When neutral interstitial Mo (Mo_i) in trigonal MoZnInF6 (P312, trigonal) (27-site supercell) is calculated with DFT (PBEsol), the largest displacement of a host atom is 1.159 Å.